First-principles data

ThSnSe (space group P4/nmm); phonons alone in r2SCAN, at 300 K; electronic mean free path ℓ at T = 300 K calculated with r²SCAN 20.6 nm
Rb<sub>2</sub>Pd<sub>2</sub>TlBi (space group Pm); phonons alone in r2SCAN, at 300 K; electronic mean free path ℓ at T = 300 K calculated with r²SCAN 7.9 nm
Nb<sub>4</sub>ZnGaC<sub>2</sub> (space group P-6m2); phonons alone in r2SCAN, at 300 K; electronic mean free path ℓ at T = 300 K calculated with r²SCAN 5.3 nm
PaPt<sub>5</sub> (space group F-43m); phonons alone in r2SCAN, at 300 K; electronic mean free path ℓ at T = 300 K calculated with r²SCAN 6.5 nm